| formula | space group | case | method | lower limit of the electrochemical stability window vs. Na [V] | theoretical Na capacity of the first reduction plateau [mAh/g] | oxidation potential vs. Na metal [V] | theoretical Na capacity of the first oxidation plateau [mAh/g] |
|---|---|---|---|---|---|---|---|
| rhombohedral Na$_3$InCl$_4$ | R3m, rhombohedral | metal: Na | DFT-r2SCAN | 2.23 | 82 | 2.38 | 165 |